C1 Ti3 Zn1 (Pm-3m, #221), wavelength: 633, thickness: 10 by GGA-PBEsol -> CIE 1976 colour parameter b* 6, C*ab 9, solar absorptance of a flat surface 48 %, visible light transmittance of a film 10 nm thick 17 %, photon-energy span of the hyperbolic band 0.00 eV, ΔR between polarizations at 633 nm 0 points
Nb2CuC MAX phase, wavelength: 800, thickness: 10 by GGA-PBEsol -> CIE 1976 colour parameter b* -1, C*ab 7, solar absorptance of a flat surface 44 %, visible light transmittance of a film 10 nm thick 27 %, photon-energy span of the hyperbolic band 0.00 eV, ΔR between polarizations at 800 nm 10 points
Ge3 Li2 Ni1 (P63/mmc, #194), wavelength: 155, thickness: 10 by r²SCAN -> CIE 1976 colour parameter b* 3, C*ab 3, solar absorptance of a flat surface 35 %, visible light transmittance of a film 10 nm thick 19 %, photon-energy span of the hyperbolic band 0.00 eV, ΔR between polarizations at 155 nm 19 points
Ir2 Mg2 Sr1 (I4/mmm, #139), wavelength: 633, thickness: 10 by r²SCAN -> CIE 1976 colour parameter b* -1, C*ab 1, solar absorptance of a flat surface 46 %, visible light transmittance of a film 10 nm thick 18 %, photon-energy span of the hyperbolic band 0.00 eV, ΔR between polarizations at 633 nm 1 points
Cd1 Mg2 (I4/mmm, #139), wavelength: 633, thickness: 10 by GGA-PBEsol -> CIE 1976 colour parameter b* 0.00, C*ab 1, solar absorptance of a flat surface 10 %, visible light transmittance of a film 10 nm thick 24 %, photon-energy span of the hyperbolic band 0.00 eV, ΔR between polarizations at 633 nm 3 points
SrSnGe2 (P4/mmm), wavelength: 532, thickness: 10 by GGA-PBEsol -> CIE 1976 colour parameter b* 0.00, C*ab 0.00, solar absorptance of a flat surface 19 %, visible light transmittance of a film 10 nm thick 16 %, photon-energy span of the hyperbolic band 0.00 eV, ΔR between polarizations at 532 nm 2 points
Al1 Ge1 Sc1 (Cmcm, #63), wavelength: 250, thickness: 10 by GGA-PBEsol -> CIE 1976 colour parameter b* 1, C*ab 2, solar absorptance of a flat surface 43 %, visible light transmittance of a film 10 nm thick 19 %, photon-energy span of the hyperbolic band 0.00 eV, ΔR between polarizations at 250 nm 8 points
LiMgGa (Pnma), wavelength: 350, thickness: 10 by GGA-PBEsol -> CIE 1976 colour parameter b* -2, C*ab 2, solar absorptance of a flat surface 30 %, visible light transmittance of a film 10 nm thick 11 %, photon-energy span of the hyperbolic band 0.00 eV, ΔR between polarizations at 350 nm 8 points
Cl5 Hg4 Zr1 (Amm2, #38), wavelength: 633, thickness: 10 by r²SCAN+rVV10 -> CIE 1976 colour parameter b* 3, C*ab 3, solar absorptance of a flat surface 64 %, visible light transmittance of a film 10 nm thick 83 %, photon-energy span of the hyperbolic band 0.97 eV, ΔR between polarizations at 633 nm 60 points
Cd2 Mg1 Pd2 (I4/mmm, #139), wavelength: 633, thickness: 10 by GGA-PBEsol -> CIE 1976 colour parameter b* 11, C*ab 12, solar absorptance of a flat surface 26 %, visible light transmittance of a film 10 nm thick 46 %, photon-energy span of the hyperbolic band 0.00 eV, ΔR between polarizations at 633 nm 9 points
LiCaCd2 (Fm-3m), wavelength: 350, thickness: 10 by GGA-PBEsol -> CIE 1976 colour parameter b* 34, C*ab 34, solar absorptance of a flat surface 22 %, visible light transmittance of a film 10 nm thick 63 %, photon-energy span of the hyperbolic band 0.00 eV, ΔR between polarizations at 350 nm 0 points
F5 Zn2 (Cmmm, #65), wavelength: 633, thickness: 10 by GGA-PBEsol -> CIE 1976 colour parameter b* 21, C*ab 21, solar absorptance of a flat surface 52 %, visible light transmittance of a film 10 nm thick 95 %, photon-energy span of the hyperbolic band 1.08 eV, ΔR between polarizations at 633 nm 77 points